Calculations on ScMoC2 (space group P63/mmc, no. 194) with DFT-HSE06 yield a calculated band gap of 0.00 eV.
With DFT-r2SCAN, we obtain for Mg3Y6Al2In (space group Immm, no. 71) a calculated band gap of 0.00 eV.